Formula; System; Functional; Remark; Result; experimental value
cubic YPt3 (110) deposited on tetragonal AlGaAs2 (100) [zincblende (110)]; -; r2SCAN+rVV10; this method failed a lab check: work of separation; work of separation 3.20 J/m^2; -
TiAl(101) on ZrC(001) (rock salt structure); -; r2SCAN+rVV10; this method failed its lab check; "work of separation 2.57 J/m^2; Wad (capped at 2γ_metal) 2.57 J/m^2; Young's contact angle 75 deg"; -
diamond-structured C (001) with an Ag (111) overlayer; -; r2SCAN+rVV10; this method failed its lab check; "work of separation 1.92 J/m^2; Wad (capped at 2γ_metal) 1.92 J/m^2; Young's contact angle 57 deg"; Ag on C (diamond): work of adhesion = 0.45 J/m² (1273 K, liquid metal, wetting angle)
Ni host with H solute at T = 550 K; -; r2SCAN; -; "intergranular segregation free energy -0.285 eV; strongest segregation energy -0.306 eV; lattice volume expansion per solute atom 2.160 Å3"; -
tetragonal AlInP2 (100) [zincblende (110)] deposited on cubic K2PtCl6 (110); -; r2SCAN+rVV10; -; "work of separation 0.58 J/m^2; smallest cross-interface atomic separation 2.11 angstrom; interface dipole Δ -0.51 eV"; -
TiO2-terminated BaTiO3 (001) with a Cd (0001) overlayer; -; r2SCAN+rVV10; -; film–substrate separation 2.58 angstrom; -
cubic KCl (100) on top of tetragonal SnO (001); -; r2SCAN+rVV10 with HSE06 band edges; -; "valence band step from SnO to KCl -2.96 eV; conduction band step from SnO to KCl 3.39 eV"; -
P63/mmc NiSb(10-11) on P42/ncm AuBr(001); -; r2SCAN+rVV10; this method failed a lab check: work of separation; work of separation 0.58 J/m^2; -
Ti3AlC2/AlGaN2 (0001) Schottky junction; -; r2SCAN; -; interfacial energy σ -2.27 J/m^2; -
cubic HoAs (100) deposited on W (100) (Pm-3n); -; r2SCAN+rVV10; -; "work of separation 2.58 J/m^2; smallest cross-interface atomic separation 2.52 angstrom; CPD -1.13 eV"; -
1L-SnSe2/NiSi2 (110) interface; -; r2SCAN+rVV10; -; "unrelaxed interfacial cleavage energy 0.469 J/m^2; vertical separation dz at the interface 2.892 angstrom; work function Φ of the contact 4.836 eV; vacuum level shift on adding the 2D layer 0.347 eV"; -
ZrCu5/6H-SiC (0001) Schottky junction; -; r2SCAN; -; interfacial energy σ 1.44 J/m^2; -
HfSiO4–crystalline HfZrC2 interface, with 7 interfacial O atoms per nm²; -; r2SCAN; "a learned potential made the glass; this method failed its lab check"; effective metal work function 3.991 eV; -
Eu on GaN(10-10); -; r2SCAN with HSE06 band edges; this method failed its lab check; "n-type barrier height 1.04 eV; p-type barrier height 2.11 eV"; -
orthorhombic Ta3S2 (010) deposited on cubic NiSi2 (110); -; r2SCAN+rVV10; -; "work of separation 0.47 J/m^2; smallest cross-interface atomic separation 2.24 angstrom; CPD 0.22 eV"; -
Te in place of As at the interface of Al0.25Ga0.75As on GaAs(001); 1.56×10¹⁴ per cm²; HSE06; -; "bulk-to-interface segregation energy ΔE_seg (GaAs bulk reference) 0.00 eV; bulk-to-interface segregation energy ΔE_seg (Al0.25Ga0.75As bulk reference) -0.01 eV; impurity transfer energy from bulk GaAs to bulk Al0.25Ga0.75As 0.01 eV"; -
junction between LaScO3 and SrxCa1−xZrO3 (x = 0.5), pseudomorphic on LaScO3(001); -; a dielectric-dependent hybrid+SOC; this method failed a lab check: barrier for electrons; conduction band step from LaScO3 to Sr0.5Ca0.5ZrO3 -0.735 eV; -
HfO2–crystalline NbZrC2 interface; -; r2SCAN; "a learned potential made the glass; this method failed its lab check"; effective metal work function 4.095 eV; -
HfO2–MoTi interface; -; r2SCAN with HSE06 band edges; "a learned potential made the glass; doubtful"; p-type barrier height 4.183 eV; -
cubic Rh (111) deposited on trigonal Ge2Sb2Te5 (0001); -; r2SCAN+rVV10; -; "smallest cross-interface atomic separation 2.50 angstrom; interface dipole Δ 0.70 eV"; -
1L-InSe/VTe2 interface; -; r2SCAN+rVV10 with HSE06 band edges; this method failed a lab check: a barrier's change between two contacts, against spectra; "n-type barrier height 0.781 eV; p-type barrier height 1.631 eV"; -
K0.5Ag0.5NbO3/LaScO3 on LaScO3(001); -; a dielectric-dependent hybrid+SOC; -; "valence band step from LaScO3 to K0.5Ag0.5NbO3 0.451 eV; calculated band gap Eg of K0.5Ag0.5NbO3 2.694 eV; calculated band gap Eg of LaScO3 6.168 eV"; -
Fe(110) on MoN(0001) (δ-MoN structure); -; r2SCAN+rVV10; -; "work of separation 4.28 J/m^2; Wad (capped at 2γ_metal) 4.28 J/m^2; Young's contact angle 59 deg; film–substrate separation 1.20 angstrom"; -
Fm-3m LiH(100) on F-43m LuNiSb(100); -; r2SCAN+rVV10; -; "work of separation 1.18 J/m^2; smallest cross-interface atomic separation 1.59 angstrom; interface dipole Δ -1.38 eV"; -